Calculated properties

| Crystal | Symmetry | Theory | Result | lab value |
|---|---|---|---|---|
| Au3As | Pm-3m | HSE06 | density 9.336 g/cm³; mean distance to the nearest neighbour 2.455 Å; lattice constant a 4.911 Å; mean distance from the Au site to its 2 nearest neighbours 2.455 Å | - |
| K6B2SbAsP2 | P1 | r2SCAN | density 2.255 g/cm³; mean distance to the nearest neighbour 2.509 Å; lattice constant a 6.610 Å; lattice constant b 6.715 Å; lattice constant c 9.201 Å; mean distance from P to its nearest neighbour 1.756 Å | - |
| MgO | P6_3/m | r2SCAN | density 2.353 g/cm³; mean distance to the nearest neighbour 1.924 Å; lattice constant a 7.645 Å; lattice constant c 3.371 Å; mean distance from the Mg site to its 4 nearest neighbours 1.974 Å | MgO (periclase, cubic, Fm-3m): density = 3.6 g/cm³ |
| TiNbS3Te | P3m1 | rVV10 | density 4.634 g/cm³; mean distance to the nearest neighbour 2.536 Å; lattice constant a 3.455 Å; lattice constant c 12.64 Å; mean distance from the Ti site to its 3 nearest neighbours 2.398 Å | - |
| Rh9TaZr2 | P-3m1 | r2SCAN | density 11.97 g/cm³; mean distance to the nearest neighbour 2.733 Å; lattice constant a 5.526 Å; lattice constant c 6.765 Å; mean distance from Ta to its 12 nearest neighbours 2.742 Å; mean distance from Zr to its 12 nearest neighbours 2.773 Å | - |
| GaZn2BaSi | I4mm | PBEsol | density 5.974 g/cm³; mean distance to the nearest neighbour 2.717 Å; lattice constant a 4.392 Å; lattice constant c 10.54 Å; mean distance from the Ba site to its 16 nearest neighbours 3.394 Å | - |
| ZrSnS2Se2 | P-3m1 | r2SCAN+rVV10 | density 4.940 g/cm³; mean distance to the nearest neighbour 2.634 Å; lattice constant a 3.726 Å; lattice constant c 12.08 Å; mean distance from the Zr site to its 6 nearest neighbours 2.679 Å | - |
| Sn3S5Se | R3 | r2SCAN+rVV10 | density 4.640 g/cm³; mean distance to the nearest neighbour 2.583 Å; lattice constant a 6.387 Å; lattice constant c 18.09 Å; mean distance from the Sn site to its 6 nearest neighbours 2.595 Å | - |